In2AlN3 (space group P-3m1), P = 3 GPa; r2SCAN-L; computed band gap 1.46 eV
WTaCu2 (space group P-6m2), in the unit cell of TiTaCu2; HSE06; computed band gap 0.00 eV
CuAlSi2O6 (space group R32); LDA; computed band gap 1.10 eV
Li2InCl3 (space group Immm); r2SCAN+SOC; computed band gap 3.19 eV